* tetragonal PrNiSi in P4/nmm: HSE06 hybrid DFT net moment 0.82 μB/atom
* SnMnO4 in P21/c: HSE06 hybrid DFT net moment 0.00 μB/atom
* tetragonal FeNiCu$_{2}$ in I$\bar{4}$m2, in the FePtCu$_{2}$ lattice: TASK net moment 1.02 μB/atom
* triclinic NiCO$_{5}$ in P1, ferromagnetic alignment: PBE0 net moment 0.29 μB/atom
* cubic NiLu$_{2}$S$_{4}$ in Fd$\bar{3}$m: WC (remark: not the ground state) net moment 0.25 μB/atom
* InCuFe2S4 in I-42m, +1.5% biaxial strain in the (001) plane: r2SCAN meta-GGA net moment 0.00 μB/atom
* MnCuNi2Al4 in P4/mmm: AM05 net moment 0.30 μB/atom
* orthorhombic FeCo$_{2}$B in Pnma: SOGGA net moment 1.12 μB/atom
* cubic Pb$_{2}$CrWO$_{6}$ in Fm$\bar{3}$m, +1.6% strain applied along the [110] axis: DFT (PBEsol) net moment 0.20 μB/atom
* PuB12 in Fm-3m, +1% uniaxial strain along [001]: DFT (PBEsol) net moment 0.32 μB/atom
* monoclinic ordered CrAl$_{0.5}$In$_{0.5}$Se$_{3}$ in Cm, ferromagnetic (001) sheets with alternating magnetization: HSE06 hybrid DFT net moment 0.00 μB/atom
* cubic HfFe$_{4}$Pt in F$\bar{4}$3m, noncoplanar tetrahedral spin state: DFT-LDA net moment 0.00 μB/atom
* rhombohedral VMoCl$_{6}$ in R$\bar{3}$: r2SCAN meta-GGA net moment 0.62 μB/atom
* rhombohedral CaCo$_{3}$SiGe$_{3}$O$_{12}$ in R$\bar{3}$: HSE06 hybrid DFT net moment 0.45 μB/atom
* tetragonal Co$_{4}$Pt$_{5}$Cu in P4/mmm: HSE06 hybrid DFT net moment 1.03 μB/atom
* rhombohedral CoRhCl$_{6}$ in R$\bar{3}$, at p = 3 GPa: r2SCAN meta-GGA net moment 0.49 μB/atom
* triclinic Ag$_{2}$AlFeCl$_{6}$I$_{2}$ in P1, moments aligned ferromagnetically: DFT-LDA net moment 0.42 μB/atom
* rhombohedral NiNa$_{2}$Mn$_{2}$O$_{6}$ in R3: r2SCAN meta-GGA net moment 0.18 μB/atom
* monoclinic CrHgTe$_{4}$ in P2/m: mTASK net moment 0.00 μB/atom
* Mn2Cl2BrI in R3m, +1% uniaxial strain along [0001], other dimensions held: HSE06 hybrid DFT net moment 1.67 μB/atom
* CeYLi4In2 in P4/mmm, on the lattice of CeYAg4In2: DFT (PBEsol) (remark: doubtful) net moment 0.12 μB/atom
* trigonal Cs$_{2}$LiCrH$_{6}$ in P$\bar{3}$m1, moments aligned ferromagnetically: ωB97X net moment 0.30 μB/atom
* tetragonal NaMoIn$_{2}$F$_{6}$ in P4/mmm, P4/mmm ordering, 33% unlike pairs: HSE06 hybrid DFT net moment 0.30 μB/atom
* trigonal InMnGaCl$_{6}$ in P312: HSE06 hybrid DFT net moment 0.56 μB/atom
* tetragonal TiFePtNi in P4mm: WC net moment 0.68 μB/atom
* K3MoO4 in I-43m: r2SCAN meta-GGA net moment 0.12 μB/atom
* tetragonal CrRuFe$_{2}$ in P4/mmm, +2.4% [110] uniaxial strain, lateral dimensions fixed: BEEF-vdW (remark: doubtful) net moment 0.67 μB/atom
* tetragonal VBAsO in P4/nmm: DFT-LDA net moment 0.66 μB/atom
* Mn5B2 in C2/c: HSE12s (remark: doubtful: the result may owe much to the strain of another method's geometry) net moment 2.31 μB/atom
* VCo2Sn in Fm-3m: DFT-LDA net moment 0.62 μB/atom; vs experiment: saturation moment per atom 0.302 μB (L2_1 Heusler)
* cubic FeIn$_{4}$ in Im$\bar{3}$m: HSE06 hybrid DFT net moment 0.58 μB/atom
* tetragonal Co$_{4}$CuIn$_{3}$ in P4/mmm: OFR2 net moment 0.46 μB/atom